First-principles data

With r2SCAN+U, we obtain for a (210) slab of magnesium iron fluoride (Mg$_{2}$FeF$_{6}$) (P4$_{2}$/mnm, no. 136) a specific surface energy of 0.85 J/m².
Calculations on a (10$\bar{1}$7) slab of neodymium gallium telluride (Nd$_{2}$GaTe) (R$\bar{3}$m, no. 166) with r2SCAN meta-GGA yield a specific surface energy of 0.86 J/m².
Calculations on a (111) slab of tin silicide (SnSi$_{7}$) (P$\bar{4}$3m, no. 215) with r2SCAN meta-GGA (remark: may be polar) yield a specific surface energy of 1.42 J/m².
With r2SCAN meta-GGA, we obtain for a (101) slab of Ni$_{16}$GeP$_{5}$ (P$\bar{1}$, no. 2) (ISPIN = 1) a specific surface energy of 1.93 J/m².
With r2SCAN+rVV10, we obtain for the (111) surface of Cs3PdBr5 (P4/mbm) a specific surface energy of 0.25 J/m².
With RPBE, we obtain for the (110) surface of famatinite Cu3SbS4 (I-42m) a specific surface energy of 0.11 J/m².
With r2SCAN meta-GGA, we obtain for a (103) slab of V-Cu compound VCu$_{2}$ (I4/mmm, no. 139) a specific surface energy of 1.90 J/m².
With r2SCAN meta-GGA, we obtain for a (110) slab of mercury zinc oxide (Hg$_{2}$ZnO$_{3}$) (Cmc2$_{1}$, no. 36) a specific surface energy of 0.62 J/m².